N substituting for O paired with a vacant O site in C-type yttrium oxide (charge +2, spin 1/2, about C1 symmetry, nucleus: O with 4 Y at 2.16 to 2.35 Å, 3.13 Å from the atom with the most spin) was studied in r2SCAN on HSE06 geometries (remark: in a test radical the isotropic part was over 25% off the all-electron value), where its isotropic part of the ¹⁷O hyperfine tensor equals -2.02 MHz and its anisotropic part b of the ¹⁷O hyperfine interaction (A∥ = a_iso + 2b) equals -1.85 MHz.
Interstitial Rh in α-alumina (charge 0, spin 1/2, about C1 symmetry, nucleus: O with 4 Al at 1.91 to 2.06 Å and 1 Rh at 2.26 Å, 2.26 Å from the atom with the most spin) was studied in PBEsol on HSE06 geometries, where its isotropic part of the ¹⁷O hyperfine tensor equals -59.9 MHz, its anisotropic part b of the ¹⁷O hyperfine interaction (A∥ = a_iso + 2b) equals -10.2 MHz, its ¹⁷O quadrupole coupling constant equals 2.09 MHz and its spin density integrated over the atom's Voronoi cell equals 0.067 electrons.
Within HSE06, Ti substituting for Hf paired with Zr substituting for Hf in monoclinic hafnium oxide (P21/c, monoclinic) (charge -1, spin 1/2, about C1 symmetry, nucleus: O with 2 Hf at 2.00 to 2.09 Å and 1 Ti at 2.05 Å, 2.05 Å from the atom with the most spin) is found to have an isotropic part of the ¹⁷O hyperfine tensor of 4.38 MHz, an anisotropic part b of the ¹⁷O hyperfine interaction (A∥ = a_iso + 2b) of -2.15 MHz, a ¹⁷O quadrupole coupling constant of 0.94 MHz, a ηQ of 0.74, a spin density integrated over the atom's Voronoi cell of 0.017 electrons and a net s-electron spin within the atom's projector augmented-wave sphere of -0.001 electrons.
Within HSE06, Al substituting for Mg paired with Sc substituting for Mg in rock-salt magnesium oxide (charge +1, spin 1/2, about C2v symmetry, nucleus: O with 6 Mg at 2.07 to 2.11 Å, 4.73 Å from the atom with the most spin, mean of 2 alike) is found to have an isotropic part of the ¹⁷O hyperfine tensor of -4.96 MHz, an anisotropic part b of the ¹⁷O hyperfine interaction (A∥ = a_iso + 2b) of -0.20 MHz, a ¹⁷O quadrupole coupling constant of 0.26 MHz, a ηQ of 0.07, a spin density integrated over the atom's Voronoi cell of 0.002 electrons and a net s-electron spin within the atom's projector augmented-wave sphere of 0.001 electrons.
Within HSE06, Re on Si's site in α-quartz SiO2 (P3221) (charge 0, spin 1/2, about C2 symmetry, nucleus: O with 2 Si at 1.61 to 1.62 Å, 3.47 Å from the atom with the most spin, mean of 2 alike) is found to have an isotropic part of the ¹⁷O hyperfine tensor of -0.52 MHz, an anisotropic part b of the ¹⁷O hyperfine interaction (A∥ = a_iso + 2b) of -0.29 MHz, a ¹⁷O quadrupole coupling constant of -5.50 MHz, a ηQ of 0.22, a spin density integrated over the atom's Voronoi cell of 0.000 electrons and an atomic p spin population ρp (PAW sphere) of 0.001 electrons.
Within HSE06, Sc substituting for Hf in ordered Hf0.5Zr0.5O2 (Pc, monoclinic) (polar orthorhombic phase, Hf and Zr in alternate (001) planes, charge +1, spin 1, about C1 symmetry, nucleus: O with 2 Hf at 2.02 to 2.23 Å and 1 Zr at 2.17 Å, 2.56 Å from the atom with the most spin) (remark: a lower, rearranged state exists) is found to have an isotropic part of the ¹⁷O hyperfine tensor of -7.78 MHz, an anisotropic part b of the ¹⁷O hyperfine interaction (A∥ = a_iso + 2b) of -7.95 MHz, a ¹⁷O quadrupole coupling constant of 1.97 MHz, a ηQ of 0.87, a spin density integrated over the atom's Voronoi cell of 0.091 electrons and a net s-electron spin within the atom's projector augmented-wave sphere of 0.003 electrons.
F substituting for O paired with Nb substituting for Zr in baddeleyite (zirconia) (charge +1, spin 1/2, on the O site with 3 Zr at a mean 2.09 Å, about C1 symmetry, nucleus: O with 1 Nb at 1.99 Å and 2 Zr at 2.11 to 2.18 Å, 1.99 Å from the atom with the most spin) was studied in HSE06, where its isotropic part of the ¹⁷O hyperfine tensor equals 3.10 MHz, its anisotropic part b of the ¹⁷O hyperfine interaction (A∥ = a_iso + 2b) equals -2.37 MHz, its ¹⁷O quadrupole coupling constant equals -1.57 MHz, its ηQ equals 0.41, its spin density integrated over the atom's Voronoi cell equals 0.019 electrons and its atomic p spin population ρp (PAW sphere) equals -0.001 electrons.
Within HSE06, Fe substituting for Ga paired with In substituting for Ga in monoclinic gallium oxide (charge +1, spin 2, on the Ga site with 6 O at a mean 2.00 Å and the Ga site with 6 O at a mean 2.00 Å, about C1 symmetry, nucleus: O with 1 Fe at 1.82 Å, 1 Ga at 1.89 Å and 1 In at 2.17 Å, 1.82 Å from the atom with the most spin) (remark: the ground state is unsure) is found to have an isotropic part of the ¹⁷O hyperfine tensor of -7.27 MHz, an anisotropic part b of the ¹⁷O hyperfine interaction (A∥ = a_iso + 2b) of 4.56 MHz, a ¹⁷O quadrupole coupling constant of -5.86 MHz, a ηQ of 0.80, a spin density integrated over the atom's Voronoi cell of 0.032 electrons and a net s-electron spin within the atom's projector augmented-wave sphere of 0.003 electrons.
Al substituting for Ge paired with Si substituting for Ge in α-quartz germanium dioxide (charge +1, spin 1, about C1 symmetry, nucleus: O with 1 Si at 1.70 Å and 1 Al at 1.82 Å, 2.87 Å from the atom with the most spin) was studied in PBEsol on HSE06 geometries, where its isotropic part of the ¹⁷O hyperfine tensor equals -9.32 MHz, its anisotropic part b of the ¹⁷O hyperfine interaction (A∥ = a_iso + 2b) equals -37.9 MHz, its ¹⁷O quadrupole coupling constant equals -6.77 MHz and its spin density integrated over the atom's Voronoi cell equals 0.509 electrons.
As on Ga's site next to O on As's site in zinc-blende GaAs (F-43m) (charge 0, spin 1/2, about C3v symmetry, nucleus: O with 3 Ga at 1.98 Å, part of the defect, 3.11 Å from the atom with the most spin) was studied in DD-PBE0 on HSE06 geometries (remark: this charge is never the stable one; the cell is far too small for this state), where its isotropic part of the ¹⁷O hyperfine tensor equals -158 MHz, its anisotropic part b of the ¹⁷O hyperfine interaction (A∥ = a_iso + 2b) equals -1.57 MHz, its ¹⁷O quadrupole coupling constant equals 7.78 MHz and its spin density integrated over the atom's Voronoi cell equals 0.039 electrons.
Within r2SCAN on HSE06 geometries, Zn substituting for Sn in cassiterite (tin dioxide) (charge 0, spin 1, about C2v symmetry, nucleus: O with 2 Sn at 2.03 Å and 1 Zn at 2.08 Å, 2.92 Å from the atom with the most spin, mean of 2 alike) (remark: a lower, rearranged state exists; in a test radical the isotropic part was over 25% off the all-electron value) is found to have an isotropic part of the ¹⁷O hyperfine tensor of -3.62 MHz and an anisotropic part b of the ¹⁷O hyperfine interaction (A∥ = a_iso + 2b) of -3.82 MHz.
Co substituting for Ti in rutile (titanium dioxide) (charge +2, spin 3/2, about Cs symmetry, nucleus: O with 3 Ti at 1.91 to 2.01 Å, 4.36 Å from the atom with the most spin, mean of 2 alike) was studied in PBEsol on HSE06 geometries (remark: a lower, rearranged state exists), where its isotropic part of the ¹⁷O hyperfine tensor equals -0.68 MHz, its anisotropic part b of the ¹⁷O hyperfine interaction (A∥ = a_iso + 2b) equals -1.32 MHz, its ¹⁷O quadrupole coupling constant equals 0.92 MHz and its spin density integrated over the atom's Voronoi cell equals 0.024 electrons.
Cr substituting for Ti in antiferrodistortive strontium titanate (charge 0, spin 1, about C1 symmetry, nucleus: O with 1 Ti at 1.89 Å, 1 Cr at 2.01 Å and 2 Sr at 2.65 to 2.67 Å, 2.01 Å from the atom with the most spin) was studied in PBEsol on HSE06 geometries (remark: some of the distortion may be the host's own), where its isotropic part of the ¹⁷O hyperfine tensor equals 1.72 MHz, its anisotropic part b of the ¹⁷O hyperfine interaction (A∥ = a_iso + 2b) equals -1.23 MHz, its ¹⁷O quadrupole coupling constant equals -1.81 MHz and its spin density integrated over the atom's Voronoi cell equals 0.004 electrons.
Within r2SCAN on HSE06 geometries, interstitial N in InGaZnO4 (IGZO) (P2/m, monoclinic) (Ga and Zn ordered in rows, charge 0, spin 1/2, about Cs symmetry, nucleus: O with 1 Zn at 1.99 Å and 3 In at 2.13 to 2.18 Å, 3.84 Å from the atom with the most spin, mean of 2 alike) (remark: in a test radical the isotropic part was over 25% off the all-electron value) is found to have an isotropic part of the ¹⁷O hyperfine tensor of -4.84 MHz and an anisotropic part b of the ¹⁷O hyperfine interaction (A∥ = a_iso + 2b) of -1.57 MHz.
Vanadium substituting for Si in sinoite (disilicon dinitride oxide) (charge -2, spin 3/2, about C1 symmetry, nucleus: O with 1 Si at 1.57 Å and 1 V at 1.92 Å, 1.92 Å from the atom with the most spin) was studied in PBEsol on HSE06 geometries, where its isotropic part of the ¹⁷O hyperfine tensor equals 4.80 MHz, its anisotropic part b of the ¹⁷O hyperfine interaction (A∥ = a_iso + 2b) equals -1.15 MHz, its ¹⁷O quadrupole coupling constant equals -2.26 MHz and its spin density integrated over the atom's Voronoi cell equals 0.054 electrons.